mTASK predicts that Sr2Sc2O5 [C2/m] has a theoretical E_g^dir of 5.554 eV.